DFT results

Crystal  Case  Functional  Remark  Binding energy of the reactant to the surface (negative if bound) [eV]
amorphous SiO₂ with 1.4 × 10¹⁴ free OH groups/cm²  etch step (*O)2SiF2 + HF(g) → (*O)SiF3 + *OH (HF breaking the Si-O back bond; once the site has reacted with 1 HF), Si site with initial bond lengths Si-F 1.58, 1.58 Å and Si-O 1.59, 1.61 Å, breaking the 1.59 Å bond, 1.45 nm² cell  rev-vdW-DF2//r2SCAN+rVV10  not checked against measurements; one patch of a glass that a learned potential made; one site of one small amorphous model; the surface is metastable, as it has a lower form  -0.48